Simulation summary

FePtCu2 (space group I-4m2), (100) surface, 7.4 Å film
functional: PBEsol
magnetization M: 0.83 μB per atom

MnGeS4 (space group C2/m)
functional: r2SCAN+rVV10
formation energy from the elements: -0.63 eV/atom